First-principles data

double perovskite WFeLaNaO6 was studied in DFT-PBEsol, where its density of states within about 0.4 eV of the Fermi level equals 0.254 states/eV per atom, its spin polarisation near the Fermi level equals -99.51 % and its largest spin moment on one atom equals 3.476 μB.